First-principles data

In2ZnGeP4 (space group I-42m); r2SCAN+rVV10; density: 4.53 g/cm³; energy above competing phases: 31 meV/atom; cohesive energy: 3.44 eV/atom
ReSb5O12(SO4)4 (space group R3); r2SCAN+rVV10; density: 4.93 g/cm³; energy above competing phases: 33 meV/atom; cohesive energy: 4.39 eV/atom